{"compound": "α-trisilicon tetranitride", "space_group": "No. 159", "method": "r²SCAN", "average ε∞": 4.028, "expt.": "Si3N4 (amorphous): electronic permittivity = 3.8"}
{"compound": "Rb2PtSi2", "space_group": "No. 164", "method": "PET-OMat-S (machine-learned potential)", "ΔHf [eV per atom]": -0.05}